Simulation summary

Calculations on WMnP (space group #62) with DFT (r2SCAN) yield a minimum Mn–P interatomic distance of 2.27 angstrom and a minimum W–P interatomic distance of 2.45 angstrom.
Calculations on EuSc2O4 (space group #227) with DFT (r2SCAN) yield an average partial charge on europium by Bader partitioning of 1.58 e, an average partial charge on scandium by Bader partitioning of 2.07 e and an average partial charge on oxygen by Bader partitioning of -1.43 e.
With DFT (r2SCAN), we obtain for Ca2Au3ZnAl4 (space group #115) a Drude plasma frequency of 5.61 eV, a root mean square (RMS) electron velocity on the Fermi surface of 7.70 ×10⁵ m/s, a resistivity–mean free path product (ρλ) of 12.3 ×10⁻¹⁶ Ω m², a smallest principal plasma frequency of 4.46 eV, a maximum plasma energy ħω_p of 6.10 eV and a ρ × λ (best axis) of 10.3 ×10⁻¹⁶ Ω m².
Calculations on Y2NbRuSi2 (space group #115) with DFT (r2SCAN) yield an average partial charge on yttrium by Bader partitioning of 1.48 e, an average partial charge on niobium by Bader partitioning of 0.99 e, an average partial charge on ruthenium by Bader partitioning of -0.98 e and an average partial charge on silicon by Bader partitioning of -1.48 e.
Calculations on Fr2CuF6 (space group #139) with r2SCAN shifted to the HSE06 gap yield a theoretical excess of the optical onset over the energy gap of 0.08 eV, an optical absorption edge at 10 μm⁻¹ (direct transitions only) of 3.65 eV, a direct absorption coefficient at 589 nm of 1.1 per μm and an ideal PCE at 0.5 μm absorber thickness (direct transitions only) of 7.2 %.
Calculations on ZnPdPt2O6 (space group #65) with DFT (r2SCAN) yield an occupation n_2p per O atom of 4.9 and an occupied O 2p band center relative to the valence band maximum of -4.84 eV.
Calculations on hollandite KIr4O8 (space group #87) with DFT (r2SCAN) yield an avg. Im ε_inter for λ from 800 to 2500 nm of 6.5.
Calculations on Sr2Ir3CuSb4 (space group #115) with DFT (r2SCAN) yield an average Bader volume of Sr of 18.6 Å³, an average Bader volume of Ir of 25.6 Å³, an average Bader volume of Cu of 16.2 Å³ and an average Bader volume of Sb of 23.2 Å³.
Calculations on BiMn2GaS6 (space group #11) with DFT (r2SCAN) yield a V/N of 21.6 Å³ per atom.
With DFT (r2SCAN), we obtain for SrRhIrGa2 (space group #119) an average Bader volume of Sr of 17.9 Å³, an average Bader volume of Rh of 20.9 Å³, an average Bader volume of Ir of 24.2 Å³ and an average Bader volume of Ga of 16.5 Å³.
Calculations on Ta2W5Mo5 (space group #12) with DFT (r2SCAN) yield an average Bader volume of Ta of 14.4 Å³, an average Bader volume of W of 17.3 Å³ and an average Bader volume of Mo of 15.6 Å³.
Calculations on YSc2Ni (space group #62) with DFT (r2SCAN) (remark: metallic, and in good metals electrons carry most of the heat) yield a Pugh's ratio B/G of 2.45, a longitudinal wave velocity of 4.73 km s⁻¹, a vt of 2.43 km s⁻¹, a mean acoustic wave velocity of 2.72 km s⁻¹, a ΘD of 287 K and an amorphous limit of the lattice thermal conductivity of 0.67 W m⁻¹ K⁻¹.